Simulation summary

We ran r²SCAN+rVV10 on the reaction Si-H + H2 → Si-H + H2 of one molecule with one Si-H bond in amorphous Si36N22C28H54 (SiCN:H, [H] = 39 at.%) (at one 1.48 Å bond picked as typical, with the attacked Si bonded to 1 H, 1 N and 2 C, and the leaving H to 1 Si) (remark: this method missed its lab check on reaction energies; the glass is a bond-switching model; an exchange, so it measures only a rearrangement of the glass) and found that its Gibbs free energy of reaction at 25 °C with the byproduct released to the gas phase and each gas at 1 bar is 0.00 eV, its Gibbs free energy of reaction at 400 °C with the byproduct released to the gas phase and each gas at 1 bar is 0.00 eV and its Gibbs free energy of reaction at 900 °C with the byproduct released to the gas phase and each gas at 1 bar is 0.00 eV.
We ran r²SCAN+rVV10 on the reaction Si-O + NH3 → Si-NH2 + H-O of one molecule with one Si-O bond in amorphous MgSiO3 (at one 1.63 Å bond picked as typical, with the attacked Si bonded to 4 O, and the leaving O to 2 Si at an angle of 125° to the bond) (remark: this method missed its lab check on reaction energies; a learned potential made the glass; other bonds change too; the search is unsure in glasses with a metal) and found that its ΔG of reaction at 25 °C, 1 bar per gas is 2.27 eV, its ΔG of reaction at 400 °C, 1 bar per gas is 2.90 eV and its ΔG of reaction at 900 °C, 1 bar per gas is 3.70 eV.
When the reaction Y-O + HF → Y-F + H-O of one molecule with one Y-O bond in glassy Y2Si2O7 (at one 2.41 Å bond picked for a low transition state, with the attacked Y bonded to 8 O, and the leaving O to 1 Si and 3 Y at angles of 96°, 101° and 151° to the bond) is calculated with r²SCAN+rVV10 (remark: this method missed its lab check on reaction energies; a learned potential made the glass; other bonds change too; the search is unsure in glasses with a metal; the molecule falls apart with no barrier; the attacked bond doesn't fully break), the ΔG of reaction at 25 °C, 1 bar per gas is -1.17 eV, the ΔG of reaction at 400 °C, 1 bar per gas is -0.58 eV and the ΔG of reaction at 900 °C, 1 bar per gas is 0.18 eV.
We ran r²SCAN+rVV10 on the reaction B-C + H2 → B-H + H-C of one molecule with one B-C bond in non-crystalline SiBCN with 8 atom % H (represented by Si28B24N54C8H10) (at one 1.42 Å bond picked for a low product, with the attacked B bonded to 1 N and 1 C, and the leaving C to 1 B and 2 Si at angles of 117° and 125° to the bond) (remark: this method missed its lab check on reaction energies; the glass is a bond-switching model; other bonds change too; this glass's gap and easiest reactions may be those of defects; the attacked bond doesn't fully break) and found that its ΔG of reaction at 25 °C, 1 bar per gas is -0.65 eV, its ΔG of reaction at 400 °C, 1 bar per gas is -0.12 eV and its ΔG of reaction at 900 °C, 1 bar per gas is 0.61 eV.
When the reaction Si-O + HF → Si-F + H-O of one molecule with one Si-O bond in amorphous SiOCN with 11% H (modelled as Si40O40N18C10H14) (at one 1.62 Å bond picked as typical, with the attacked Si bonded to 3 O and 1 N, and the leaving O to 2 Si at an angle of 120° to the bond) is calculated with r²SCAN+rVV10 (remark: this method missed its lab check on reaction energies; the glass is a bond-switching model; the attacked bond doesn't fully break), the ΔG of reaction at 25 °C, 1 bar per gas is 1.04 eV, the ΔG of reaction at 400 °C, 1 bar per gas is 1.62 eV and the ΔG of reaction at 900 °C, 1 bar per gas is 2.36 eV.
When the reaction Si-Si + NH3 → Si-NH2 + H-Si of one molecule with one Si-Si bond in amorphous SiOₓ with x = 1.5 (modelled as Si44O66) (at one 2.36 Å bond picked for a low product, with the attacked Si bonded to 2 O and 2 Si, and the leaving Si to 2 O and 2 Si at angles of 97°, 115° and 117° to the bond) is calculated with r²SCAN+rVV10 (remark: this method missed its lab check on reaction energies; the glass is a bond-switching model), the ΔG of reaction at 25 °C, 1 bar per gas is -1.19 eV, the ΔG of reaction at 400 °C, 1 bar per gas is -0.60 eV and the ΔG of reaction at 900 °C, 1 bar per gas is 0.13 eV.
When the reaction Si-O + HF → Si-F + H-O of one molecule with one Si-O bond in glassy SiO2 (at one 1.63 Å bond picked for a low transition state, with the attacked Si bonded to 4 O, and the leaving O to 2 Si at an angle of 125° to the bond) is calculated with r²SCAN+rVV10 (remark: this method missed its lab check on reaction energies; a learned potential made the glass), the ΔG of reaction at 25 °C, 1 bar per gas is -0.35 eV, the ΔG of reaction at 400 °C, 1 bar per gas is 0.19 eV and the ΔG of reaction at 900 °C, 1 bar per gas is 0.88 eV.
We ran r²SCAN+rVV10 on the reaction Si-C + HF → Si-F + H-C of one molecule with one Si-C bond in hybrid organosilica glass (SiCOH) with CH2 substituted for one in four bridging oxygens (simulation cell Si32C16O48H32) (at one 1.85 Å bond picked for a low transition state, with the attacked Si bonded to 2 O and 2 C, and the leaving C to 2 H and 2 Si at angles of 107°, 108° and 120° to the bond) (remark: this method missed its lab check on reaction energies; the glass is a bond-switching model) and found that its ΔG of reaction at 25 °C, 1 bar per gas is -1.09 eV, its ΔG of reaction at 400 °C, 1 bar per gas is -0.56 eV and its ΔG of reaction at 900 °C, 1 bar per gas is 0.13 eV.
When the reaction Si-N + H2O → Si-OH + H-N of one molecule with one Si-N bond in hydrogenated amorphous silicon nitride (SiN:H) with 20% H (modelled as Si44N62H26) (at one 1.79 Å bond picked for a low transition state and for a low product, with the attacked Si bonded to 1 H and 3 N, and the leaving N to 1 H and 2 Si at angles of 109° and 136° to the bond) is calculated with r²SCAN+rVV10 (remark: this method missed its lab check on reaction energies; the glass is a bond-switching model; includes a lasting rearrangement of the glass), the ΔG of reaction at 25 °C, 1 bar per gas is -0.97 eV, the ΔG of reaction at 400 °C, 1 bar per gas is -0.36 eV and the ΔG of reaction at 900 °C, 1 bar per gas is 0.42 eV.
We ran r²SCAN+rVV10 on the reaction Si-Si + H2O → Si-OH + H-Si of one molecule with one Si-Si bond in hydrogenated a-Si containing 10 atomic percent hydrogen (represented by H12Si108) (at one 2.43 Å bond picked for a low transition state and for a low product, with the attacked Si bonded to 4 Si, and the leaving Si to 4 Si at angles of 62°, 91° and 119° to the bond) (remark: this method missed its lab check on reaction energies; a learned potential made the glass; some cells of the glass have a lower form) and found that its ΔG of reaction at 25 °C, 1 bar per gas is -1.44 eV, its ΔG of reaction at 400 °C, 1 bar per gas is -0.85 eV and its ΔG of reaction at 900 °C, 1 bar per gas is -0.11 eV.
We ran r²SCAN+rVV10 on the reaction B-O + NH3 → B-NH2 + H-O of one molecule with one B-O bond in borophosphosilicate glass (Si28B6P4O75, B:P:Si = 3:2:14) (at one 1.37 Å bond picked as typical, with the attacked B bonded to 3 O, and the leaving O to 1 B and 1 Si at an angle of 138° to the bond) (remark: this method missed its lab check on reaction energies; the glass is a bond-switching model) and found that its ΔG of reaction at 25 °C, 1 bar per gas is 0.75 eV, its ΔG of reaction at 400 °C, 1 bar per gas is 1.34 eV and its ΔG of reaction at 900 °C, 1 bar per gas is 2.08 eV.
We ran r²SCAN+rVV10 on the reaction Si-O + HBr → Si-Br + H-O of one molecule with one Si-O bond in methyl-terminated OSG (SiCOH) with Me/Si ≈ 0.67 (Si27C18O45H54 cell) (at one 1.64 Å bond picked for a low product, with the attacked Si bonded to 3 O and 1 C, and the leaving O to 2 Si at an angle of 134° to the bond) (remark: this method missed its lab check on reaction energies; the glass is a bond-switching model) and found that its ΔG of reaction at 25 °C, 1 bar per gas is 0.36 eV, its ΔG of reaction at 400 °C, 1 bar per gas is 0.90 eV and its ΔG of reaction at 900 °C, 1 bar per gas is 1.57 eV.
We ran r²SCAN+rVV10 on the reaction B-O + NH3 → B-NH2 + H-O of one molecule with one B-O bond in B-doped silica glass with B/Si = 4/15 (simulated as Si30B8O72) (at one 1.37 Å bond picked for a low transition state, with the attacked B bonded to 3 O, and the leaving O to 1 B and 1 Si at an angle of 124° to the bond) (remark: this method missed its lab check on reaction energies; the glass is a bond-switching model) and found that its ΔG of reaction at 25 °C, 1 bar per gas is 0.09 eV, its ΔG of reaction at 400 °C, 1 bar per gas is 0.69 eV and its ΔG of reaction at 900 °C, 1 bar per gas is 1.44 eV.
When the reaction Hf-O + HCl → Hf-Cl + H-O of one molecule with one Hf-O bond in glassy HfO2 (at one 2.12 Å bond picked as typical, with the attacked Hf bonded to 7 O, and the leaving O to 4 Hf at angles of 97°, 103° and 104° to the bond) is calculated with r²SCAN+rVV10 (remark: this method missed its lab check on reaction energies; a learned potential made the glass; other bonds change too; the search is unsure in glasses with a metal; the molecule falls apart with no barrier; the attacked bond doesn't fully break; includes a lasting rearrangement of the glass), the ΔG of reaction at 25 °C, 1 bar per gas is 2.46 eV, the ΔG of reaction at 400 °C, 1 bar per gas is 3.10 eV and the ΔG of reaction at 900 °C, 1 bar per gas is 3.92 eV.
When the reaction Ti-O + NH3 → Ti-NH2 + H-O of one molecule with one Ti-O bond in glassy TiO2 (at one 1.92 Å bond picked for a low transition state, with the attacked Ti bonded to 5 O, and the leaving O to 3 Ti at angles of 105° and 114° to the bond) is calculated with r²SCAN+rVV10 (remark: this method missed its lab check on reaction energies; a learned potential made the glass; other bonds change too; the search is unsure in glasses with a metal; the attacked bond doesn't fully break), the ΔG of reaction at 25 °C, 1 bar per gas is 0.62 eV, the ΔG of reaction at 400 °C, 1 bar per gas is 1.29 eV and the ΔG of reaction at 900 °C, 1 bar per gas is 2.13 eV.
We ran r²SCAN+rVV10 on the reaction Al-N + H2 → Al-H + H-N of one molecule with one Al-N bond in glassy AlN (at one 1.9 Å bond picked as typical, with the attacked Al bonded to 4 N, and the leaving N to 4 Al at angles of 112°, 116° and 121° to the bond) (remark: this method missed its lab check on reaction energies; a learned potential made the glass; other bonds change too; the search is unsure in glasses with a metal; the attacked bond doesn't fully break) and found that its ΔG of reaction at 25 °C, 1 bar per gas is 1.25 eV, its ΔG of reaction at 400 °C, 1 bar per gas is 1.75 eV and its ΔG of reaction at 900 °C, 1 bar per gas is 2.42 eV.